First-principles data

| Compound | Symmetry | System | Theory | Calculated electronic band gap [eV] | measured |
|---|---|---|---|---|---|
| Mo₂TiSi₃ | Amm2 | -0.75% strain applied along the [010] axis | HSE06 | 0.00 | - |
| Cu₂HgSiSeTe₃ | Cm | -1.2% strain applied along the [100] axis | PBEsol | 0.00 | - |
| CaAg₂GeS₄ | I222 | +1.5% strain applied along the [100] axis | HSE06 | 1.22 | - |
| LaAsO₄ | I4₁/amd | - | r2SCAN+rVV10 | 4.85 | - |
| HfV3P2 | I4mm | - | MS-B86bl | 0.00 | - |
| NbO | Pm-3m | +1% biaxial strain in the (110) plane | HSEsol+SOC | 0.00 | unstrained NbO (NaCl type, Pm-3m): band gap = 0 eV (a metal, no gap) |
| Si2CGe | I-42d | -0.75% biaxial strain in the (001) plane | HSE06 | 1.24 | - |
| Re₃Al₂Si₄ | C2 | - | HSE06 | 0.00 | - |
| Ga₄P₃As | R3̄m | at the lattice parameters of In₄P₃As | HSE06 | 0.00 | GaP0.75As0.25 (alloy, F-43m): band gap = 2.12 eV (300 K, indirect, single-crystal epitaxial film, optical measurement) |
| zinc blende CdSe | - | (110) in-plane biaxial strain of +2% | PBE0 | 1.71 | unstrained CdSe (sphalerite, F-43m): band gap = 1.7 eV (300 K, direct) |
| BaO₄IBr | Aea2 | - | DD-r2SCANH | 4.04 | - |
| ZrNbSb | I4/mmm | +2% biaxial strain in the (100) plane | HSE06 | 0.00 | - |
| Ba₃SrNb₂O₉ | P3̄m1 | - | HSE06 | 4.55 | - |
| ZrW₂SSe₅ | Cm | - | rVV10 | 0.00 | - |
| MgRhCu₂ | I4/mmm | - | HSE06 | 0.00 | - |
| SrCa₃Au₂Sb₂ | P4̄m2 | - | HSE06 | 0.40 | - |